DFT results

1. BI3/Mo(111): r2SCAN+rVV10//rev-vdW-DF2 (remark: the same calculation in rev-vdW-DF2 missed its lab check) binding energy to the surface (negative if bound) -2.90 eV, formation energy taking HI(g), BH3(g) and H2(g) as reference states -4.58 eV